Calculated properties

* β-Si3N4 (0001) surface with NH2 and NH densities of 6.0 and 6.0 nm⁻², respectively, reaction N-SiCl3* + H → N-SiCl2* + HCl (ligand's removal by a hydrogen atom; following N-H* + SiCl4 → N-SiCl3* + HCl; the grafted Si is bonded to one NH of the surface), 1.50 nm² cell: transition-state theory on ωB97M-V//r²SCAN+rVV10 with a CCSD(T) cluster correction (remark: not checked against measurements; a lower path may exist) common logarithm of the barrier-crossing frequency per free site, in s⁻¹, from the gas at 1 Torr and 100 °C -6.9, common logarithm of the barrier-crossing frequency per free site, in s⁻¹, from the gas at 1 Torr and 200 °C -4.3, common logarithm of the barrier-crossing frequency per free site, in s⁻¹, from the gas at 1 Torr and 300 °C -2.6, common logarithm of the barrier-crossing frequency per free site, in s⁻¹, from the gas at 1 Torr and 400 °C -1.4
* diamond cubic Si (Fd-3m), Zn on Si's site next to interstitial Fe, charge -1, spin 3/2, about C3v symmetry, nucleus: Si with 3 Si at 2.34 to 2.37 Å, 1 Zn at 2.42 Å and 1 Fe at 2.65 Å, 2.65 Å from the atom with the most spin, mean of 3 alike: HSE06 (remark: the isotropic part lacks core polarization) ²⁹Si A-tensor principal component of least magnitude -9.95 MHz, intermediate-magnitude principal value of the ²⁹Si hyperfine tensor -10.4 MHz, largest-magnitude principal value of the ²⁹Si hyperfine tensor -14.1 MHz
* InGaZnO4 (amorphous, low density, 5.53 g/cm³), O atom (bonded to 1 In and 2 Ga; to 2 In and 2 Ga without the defect; 2.56 Å from the defect) at an O vacancy holding two H (charge 0; as two H on metals; the missing O was bonded to 2 In, 1 Ga and 1 Zn; nearest metals Ga at 1.7 Å, Zn at 2.1 Å, In at 2.5 Å, In at 2.8 Å and Ga at 2.9 Å): LAK on r²SCAN geometries (remark: such values missed their lab check; a learned potential made the glass) ¹⁷O quadrupolar coupling constant C_Q -2.84 MHz
* adlayer of cymene on Ru(0001), 1.59 nm² cell, cymene: p-cymene: optB88-vdW//rev-vdW-DF2 (remark: not checked against measurements; a forced packing, past saturation) average chemisorption or physisorption energy per adsorbate at 2.5 per nm², negative if bound -1.23 eV
* Ir (Fm-3m), mode I cleavage on (100): r2SCAN (remark: this method missed its lab check; leaves out plastic flow and lattice trapping) minimum Griffith mode-I fracture toughness over crack-front directions 1.96 MPa m^0.5, maximum Griffith mode-I fracture toughness over crack-front directions 1.98 MPa m^0.5
* t-HfO2, nickel in an interstitial position, with the pure elements as reservoirs: HSE06 (remark: a lower state may be missing; a hybrid suits this metal reservoir poorly; not checked against measurements) E_form at the VBM (q = -2) 14.72 eV
* second intermediate in the aqueous cleavage of the Si-N bond of Si(NH2)3-N(CH3)2 (a cluster model of SiCN) by water (helped by H3PO4), 3 further explicit waters, etchant at 1 mol/L, associative path; at this point: adduct: B3LYP-D4/C-PCM Si-N bond distance (bond to the leaving group) 1.968 angstrom, new-bond length d(Si–O) 1.646 angstrom, bond angle between the newly attached and departing groups 91 °
* O_Si defect at a site 4.2 Å beneath the Ru/Si-terminated (110) surface of CsCl-structured RuSi, O relaxes off the site: r²SCAN+rVV10 on rescaled rev-vdW-DF2 geometries (remark: the same calculation in rev-vdW-DF2 missed its lab check on pure metals) substitution energy of O for Si (O referenced to gas-phase H2O minus H2, Si to solid Si) 3.55 eV
* electron-attachment-induced NSi2H6 loss from gas-phase SiH(NSi2H6) giving SiH⁻: B2GP-PLYP-D3(BJ)//ωB97X-D3(BJ) (remark: not checked against measurements) thermodynamic energy threshold E_thr at 0 K 3.55 eV
* Pca2₁ HfO2 with 3.12% Mg on cation sites, compensated by vacancies on 1.56% of O sites, (111) film at +3% biaxial strain, one quasi-random Hf31MgO63 cell, uniform polarization reversal with the polar and spacer layers swapping roles: r²SCAN+rVV10 (remark: another path to the same state is lower) cell volume per cation at the saddle point 35.41 Å3, calculated band-gap energy (at the transition state) 4.40 eV
* gaseous RhCp(CO)(PH3), name: carbonyl(cyclopentadienyl)(phosphine)rhodium: binary-encounter-Bethe (BEB) theory on Hartree-Fock orbitals with an ωB97M-V threshold (remark: not checked against measurements; Hartree-Fock's electronic state may differ from DFT's) electron-impact total ionization cross section (TICS) at 50 eV 21.8 Å², electron-impact total ionization cross section (TICS) at 70 eV 23.1 Å², electron-impact total ionization cross section (TICS) at 100 eV 22.7 Å², electron-impact total ionization cross section (TICS) at 200 eV 18.3 Å², electron-impact total ionization cross section (TICS) at 500 eV 10.9 Å², electron-impact total ionization cross section (TICS) at 1000 eV 6.62 Å²
* gaseous NI2⁺, triplet, cation of: nitrogen diiodide: ωB97X-D3(BJ) (remark: a ground state's spin is unsure) E_ZPE 0.084 eV